Calculated properties

- Ac2NOCl (P3m1), neutral N interstitial, 30-atom cell, from the pure elements: SevenNet-l3i5 (machine-learned potential) formation energy 0.57 eV
- Cu3Au-type SnPt3, W replacing Sn (WSn), 1 of 8 replaced: HSE (remark: doubtful) substitution energy 1.50 eV